Computed values

When europium rhenium sulfide (Eu$_{2}$Re$_{6}$S$_{11}$) in R$\bar{3}$c is calculated with r2SCAN, the formation energy from the elements is -1.00 eV/atom.
When rhodium palladium boride (RhPd$_{3}$B$_{2}$) in C2/m is calculated with r2SCAN, the formation energy from the elements is -0.28 eV/atom.
We ran r2SCAN+U on barium manganese tantalum oxide (Ba$_{4}$MnTa$_{3}$O$_{12}$) in Im$\bar{3}$m and found that its formation energy from the elements is -3.22 eV/atom.
When barium magnesium silicide (Ba$_{5}$Mg$_{19}$Si$_{12}$) in P$\bar{6}$2m is calculated with r2SCAN, the formation energy from the elements is -0.33 eV/atom.